Simulation summary

Task: estimate the r2SCAN result for an O atom (neighbours Ga at 1.91 Å (which has 5 O), Zn at 1.94 Å (3 O), In at 2.12 Å (5 O); 2.93 Å from the defect) at an O vacancy (charge +1; the missing O was bonded to 1 In, 1 Ga and 2 Zn; nearest metals Ga at 1.6 Å, In at 2.1 Å, Zn at 2.5 Å, Zn at 2.5 Å and Zn at 3.7 Å) in amorphous InGaZnO4 (cooled at 3 K/ps) (remark: a learned potential made the glass; this form is never the stable one in HSE06).
Answer: l = 0 component of the spin population in the atom's PAW augmentation sphere 0.005 electrons and p contribution to the atom's net spin in its projector augmented-wave (PAW) sphere 0.066 electrons

Task: estimate the r2SCAN+rVV10 result for the band of the skeletal bend at S bonded to C and three Co (mixed with the Co-S stretch of S bonded to C and three Co; skeletal bend at Co bonded to 9 Co and S; one mode per cell) at the reacting site after the step EtSH → SEt* + H* (EtSH dissociates at a bond to H) on pristine Co(0001) slab (0.8 nm² cell) (remark: the product may have lower forms).
Answer: relative weight of the specified vibration in the band 23 %

Task: estimate the RPBE-D3//r2SCAN+rVV10 result for SiMe2(NMe2)2 adsorbed on α-cristobalite SiO2(101) with 4.9 Si-CH3 per nm² (coverage 0.61 per nm², intact) (remark: not checked against measurements).
Answer: E_ads (negative for stable adsorption) -0.53 eV

Task: estimate the optB88-vdW//r2SCAN+rVV10 result for the reaction Mo(CO)6 → Mo(CO)6* (between the inhibitors) at a full inhibitor layer of pyridine (bound by pyridine → C5H4N* + ½ H2; 4.6 per nm²), less one molecule per cell, on clean (110) surface of molybdenum (1.54 nm² cell) (remark: not checked against measurements; other bonds change too).
Answer: reaction energy from the separated reactants to the adsorbed products -1.57 eV

Q: What does PBEsol (partly with r2SCAN force constants) + T-matrix and Boltzmann transport give for interstitial B (B_i) in Si (charge +1, no free-carrier scattering, 1e20 defects/cm³) (remark: the same calculation in r2SCAN missed its lab check on dopants that give free carriers; from a small supercell, whose images affect the defect strongly)?
A: The mean phonon-defect scattering rate τ⁻¹ at 1 THz from the force-constant perturbation VK alone is 0.022 ns⁻¹, the mean phonon-defect scattering rate τ⁻¹ at 1.5 THz from the force-constant perturbation VK alone is 0.15 ns⁻¹, the mean phonon-defect scattering rate τ⁻¹ at 2 THz from the force-constant perturbation VK alone is 0.62 ns⁻¹, the mean phonon-defect scattering rate τ⁻¹ at 3 THz from the force-constant perturbation VK alone is 18 ns⁻¹, the mean phonon-defect scattering rate τ⁻¹ at 4 THz from the force-constant perturbation VK alone is 61 ns⁻¹ and the mean phonon-defect scattering rate τ⁻¹ at 6 THz from the force-constant perturbation VK alone is 140 ns⁻¹.

Q: What does HSE06 on r2SCAN+rVV10 geometries give for a free-standing (110) slab of tetragonal (P42/nmc) HfO2 with 8 cation layers (indexed on a 3.6 × 3.6 × 5.2 Å cell, in-plane lattice relaxed, with areas as cut, bare) (remark: this method missed its lab check; the k-mesh can miss a band edge)?
A: The ionisation energy from the bulk band edge (mean of both faces) is 9.11 eV.

Task: estimate the transition-state theory on rev-vdW-DF2//r2SCAN+rVV10 result for the reaction Ru(tmm)(CO)3 → Ru(tmm)(CO)2* + CO* (Ru(tmm)(CO)3 = tricarbonyl(trimethylenemethane)ruthenium) at a full inhibitor layer of benzenethiol (bound by PhSH → C6H5S* + ½ H2; 2.8 per nm²), less one molecule per cell, on clean TiN(100) (1.78 nm² cell, gas at 10 Pa) (remark: not checked against measurements; a spectator ligand has slipped on or left its metal; an unconfirmed saddle; its electronic state is in doubt; the product can fall back, so it assumes a further step that takes 1 s; with estimated vibrations).
Answer: log10 of the net turnover frequency in s⁻¹ at 150 °C, neglecting competing reactions -9.3, log10 of the net turnover frequency in s⁻¹ at 250 °C, neglecting competing reactions -8.1 and log10 of the net turnover frequency in s⁻¹ at 350 °C, neglecting competing reactions -8.4

Q: What does rev-vdW-DF2 give for ring cleavage of surface-bound cyclo[CCCHCHCHCH] to give the open-chain species CCHCHCHCHC* on Ru(0001) (remark: this method missed its lab check)?
A: The forward barrier Ea,fwd, referenced to the adsorbed reactant is 0.79 eV.

Q: What does HSE06 give for Ge on Si's site next to a vacancy of N in β-Si3N4 (space group P63/m) (charge -2, spin 1/2, on the N site with 3 Si at a mean 1.74 Å, about Cs symmetry, nucleus: N with 2 Si at 1.69 to 1.72 Å and 1 Ge at 2.01 Å, 2.01 Å from the atom with the most spin)?
A: The ¹⁴N HFC principal value Aii (lowest in magnitude) is -3.73 MHz, the nitrogen-14 hyperfine interaction tensor eigenvalue with the middle absolute value is -3.97 MHz, the A(¹⁴N) principal value (largest in magnitude) is -4.66 MHz and the core polarisation term of the ¹⁴N isotropic HFCC is 0.36 MHz.

Q: What does B2GP-PLYP-D3(BJ)//ωB97X-D3(BJ) give for gaseous [Al(NMe2)3]2 (name: tris(dimethylamido)aluminium dimer)?
A: The ionisation energy (vertical) is 7.34 eV.